{"formula": "ZrTl2Cl4IBr", "sg": "Cm, no. 8", "case": "+4.5% biaxial strain in the (001) plane", "xc": "DD-r²SCANH", "calculated VBM–CBM gap [eV]": 4.50}
{"formula": "In4ZnSb4S", "sg": "R3m, no. 160", "xc": "DFT-PBEsol", "calculated VBM–CBM gap [eV]": 0.00}